Calculated properties

formula & theory & density [g/cm³] & cohesive energy [eV/atom] & measured \\
\hline
imiterite (Ag$_{2}$HgS$_{2}$) & r²SCAN & 7.69 & 2.59 & density = 7.85 g/cm³ (imiterite) \\